Simulation summary

## amorphous SiO2 with 4.1 OH per nm², band of the Si-O stretch of OH bonded to Si (the lower in wavenumber of 2 such; one mode per cell) at the reacting site before the step O-SiHCl2* + H2O → O-SiHCl(OH)* + HCl (earlier: SiHCl3 binds at O-H and loses Cl as HCl), 1.5 nm² cell
PBEsol results
remark: not checked against measurements; one small patch, and a learned potential made the glass; rough, from few k-points
infrared band strength per cell, summed over the two in-plane axes: 420 km/mol

## β-Si₃N₄(0001) with surface densities of 6.0 nm⁻² for NH₂ and 6.0 nm⁻² for NH, band of the bend of NH bonded to two Si (the higher in wavenumber of 2 such; one mode per cell) at the reacting site after the step Ru(dmbd)(CO)3 → Ru(dmbd)(CO)2* + CO (dmbd = 2,3-dimethylbutadiene), A_cell = 1.5 nm²
r2SCAN+rVV10 results
remark: not checked against measurements; the product may have lower forms
integrated IR absorption intensity per cell, polarised along the surface normal: 10 km/mol

## OH-terminated amorphous InGaZnO₄ (6.9 OH nm⁻²), band of the umbrella of SiH3 bonded to O (mixed with the antisymmetric deformation of SiH3 bonded to O; one mode per cell) at the reacting site after the step O-H* + SiH3(NiPr2) → O-SiH3* + HNiPr2, A_cell = 1.2 nm²
PBEsol results
remark: not checked against measurements; one small patch, and a learned potential made the glass; the product may have lower forms
integrated IR absorption intensity per cell, polarised along the surface normal: 21 km/mol